{"formula": "B15 Ca1 H2 Nd2", "sg": "No. 139", "xc": "r²SCAN", "D_calc [g/cm^3]": 4.09, "signed distance to the hull of all other phases (positive above) [meV/atom]": 23, "total density of states (TDOS) at E_F [per eV per atom]": 0.08}
{"formula": "Ba4SrFeW2O12", "sg": "P2/m", "xc": "r²SCAN+U", "D_calc [g/cm^3]": 7.07, "signed distance to the hull of all other phases (positive above) [meV/atom]": 27}
{"formula": "Cr2 Li1 Te4", "sg": "No. 227", "xc": "r²SCAN", "D_calc [g/cm^3]": 5.54, "E_coh per atom [eV/atom]": 3.09, "total density of states (TDOS) at E_F [per eV per atom]": 0.40}
{"formula": "Ni2 S3 Te1", "sg": "No. 166", "xc": "r²SCAN+rVV10", "D_calc [g/cm^3]": 5.13, "signed distance to the hull of all other phases (positive above) [meV/atom]": 92, "E_coh per atom [eV/atom]": 3.91, "total density of states (TDOS) at E_F [per eV per atom]": 0.44}